Calculated properties

Formula; Space group; Functional; Remark; top zone-centre optical mode [1/cm]
Ge6S2Te3Se; Cm; PET-MAD-S 1.6 (machine-learned potential); without LO-TO splitting; 251